With r²SCAN+rVV10, we obtain for the reaction SiH3CH3(g) → SiH2CH3* + H* (dissociative adsorption; SiH2CH3 goes to the P atom and H to the Si atom) at the two atoms of one dimer (bare Si and bare P) on clean silicon (001) surface with a 2×1 reconstruction (periodic surface cell, 2.36 nm²) a Si-P internuclear distance across the new bond in the optimized product structure of 2.28 Å and a H-Si internuclear distance across the new bond in the optimized product structure of 1.49 Å.